{"compound": "Na2ScO6I", "space_group": "R-3", "method": "rVV10", "effective mass of electrons [m_e]": 0.79}
{"compound": "CsYTlInI6", "space_group": "R3, #146", "method": "r2SCAN meta-GGA", "remark": "doubtful", "effective mass of electrons [m_e]": 2.47}
{"compound": "Sr5Te2S2Se", "space_group": "C2/m, #12", "method": "r2SCAN meta-GGA", "remark": "doubtful", "effective mass of electrons [m_e]": 0.40}
{"compound": "cesium potassium bromide CsK2Br3", "space_group": "I4/mmm, #139", "method": "HSE06 hybrid DFT", "effective mass of electrons [m_e]": 0.39}
{"compound": "indium gallium aluminum antimonide InGa3Al4Sb8", "space_group": "R3m, #160", "method": "HISS", "effective mass of electrons [m_e]": 0.10}
{"compound": "strontium molybdenum tungsten oxide Sr2MoWO8", "space_group": "I-4, #82", "method": "WC", "remark": "doubtful", "effective mass of electrons [m_e]": 3.14}
{"compound": "CsKScInCl6", "space_group": "R3", "method": "SCAN+rVV10", "remark": "doubtful", "effective mass of electrons [m_e]": 1.60}
{"compound": "BeZnSi2Sb4", "space_group": "I-4, #82", "method": "r2SCAN meta-GGA", "effective mass of electrons [m_e]": 0.35}
{"compound": "calcium cadmium gallium nitride CaCd2Ga2N4", "space_group": "Cm, #8", "method": "r2SCAN meta-GGA", "effective mass of electrons [m_e]": 0.13}
{"compound": "PTaO4", "space_group": "Amm2", "method": "r2SCAN meta-GGA", "effective mass of electrons [m_e]": 1.35}
{"compound": "Cu2TeBr6", "space_group": "R-3, #148", "method": "rVV10", "effective mass of electrons [m_e]": 0.47}
{"compound": "CsKLiP", "space_group": "R3m", "method": "r2SCAN+rVV10", "remark": "doubtful: it relaxed to a cell whose proportions differ from the given one's by over 8%", "effective mass of electrons [m_e]": 0.17}